InO6SbZn2 (space group R3) by DFT (r2SCAN) => occupation n_3d per Zn atom 9.9, barycentre of the filled part of the Zn 3d band referenced to the valence band edge Ev -4.15 eV, occupation n_5s per In atom 0.5, barycentre of the filled part of the In 5s band referenced to the valence band edge Ev -5.20 eV, occupation n_5p per In atom 0.7, barycentre of the filled part of the In 5p band referenced to the valence band edge Ev -3.75 eV
Y2TaRu3 (space group Cmmm) by DFT (r2SCAN) => occupation n_4d per Y atom 2.1, mean energy of the filled yttrium 4d states measured from the Fermi level -2.22 eV, occupation n_5d per Ta atom 3.6, mean energy of the filled tantalum 5d states measured from the Fermi level -2.90 eV, occupation n_4d per Ru atom 7.4, mean energy of the filled ruthenium 4d states measured from the Fermi level -2.16 eV